Calculated properties

According to r2SCAN+rVV10, tetragonal (P42/nmc) ZrO₂ co-doped with 12.5 at.% Lu and 12.5 at.% Ta (cation basis) (0 GPa, Zr₂₄Lu₄Ta₄O₆₄ quasirandom supercell, single configuration) has an average Born effective charge of Lu of 4.00 e, an average Born effective charge of Zr of 5.45 e, an average Born effective charge of Ta of 6.05 e and an average Born effective charge of O of -2.67 e. At the r2SCAN+rVV10 level, tetragonal (P42/nmc) Hf0.5Zr0.5O2 with Lu on 6.25% of the cation sites and compensating vacancies on 1.56% of the O sites (clamped to the polar phase's (001) plane at +2% biaxial strain, in its own lowest orientation, one quasi-random Hf15Zr15Lu2O63 cell) (remark: the tetragonal cell is distorted, and is tetragonal only on average) shows an average Born effective charge of Lu of 3.80 e, an average Born effective charge of Hf of 5.06 e, an average Born effective charge of Zr of 5.15 e and an average Born effective charge of O of -2.55 e. At the r2SCAN+rVV10 level, tetragonal (P42/nmc) ZrO2 with Lu on 6.25% of the cation sites and Nb on 6.25% of the cation sites (stress-free, one quasi-random Zr28Lu2Nb2O64 cell) shows an average Born effective charge of Lu of 3.99 e, an average Born effective charge of Zr of 5.46 e, an average Born effective charge of Nb of 6.13 e and an average Born effective charge of O of -2.71 e. At the r2SCAN+rVV10 level, Lu,Ta-codoped polar orthorhombic HfO₂ (Pca2₁) with 12.5% Lu and 12.5% Ta on the cation sites (0 GPa, Hf₂₄Lu₄Ta₄O₆₄ quasirandom supercell, single configuration) shows an average Born effective charge of Lu of 3.90 e, an average Born effective charge of Hf of 5.23 e, an average Born effective charge of Ta of 6.21 e and an average Born effective charge of O of -2.59 e. At the r2SCAN+rVV10 level, HfO₂ with the monoclinic P21/c structure, Lu acceptors on 18.8% of the cation sublattice, O-site vacancies (4.69%) providing charge compensation (0 GPa, Hf₂₆Lu₆O₆₁ quasirandom supercell, single configuration) shows an average Born effective charge of Lu of 3.79 e, an average Born effective charge of Hf of 5.03 e and an average Born effective charge of O of -2.52 e. At the r2SCAN+rVV10 level, HfO₂ with the monoclinic P21/c structure, Lu acceptors on 6.25% of the cation sublattice, O-site vacancies (1.56%) providing charge compensation (0 GPa, Hf₃₀Lu₂O₆₃ quasirandom supercell, single configuration) shows an average Born effective charge of Lu of 3.78 e, an average Born effective charge of Hf of 5.11 e and an average Born effective charge of O of -2.55 e. At the r2SCAN+rVV10 level, Lu,Ta-codoped polar orthorhombic ZrO₂ (Pca2₁) with 6.25% Lu and 6.25% Ta on the cation sites (0 GPa, Zr₂₈Lu₂Ta₂O₆₄ quasirandom supercell, single configuration) shows an average Born effective charge of Lu of 3.94 e, an average Born effective charge of Zr of 5.38 e, an average Born effective charge of Ta of 6.29 e and an average Born effective charge of O of -2.67 e. At the r2SCAN+rVV10 level, polar o-ZrO₂ with 6.25% of the cations replaced by Lu and 1.56% of the O sites left vacant as compensation ((111) film, +2% epitaxial strain, one Zr₃₀Lu₂O₆₃ SQS supercell) shows an average Born effective charge of Lu of 3.87 e, an average Born effective charge of Zr of 5.34 e and an average Born effective charge of O of -2.67 e.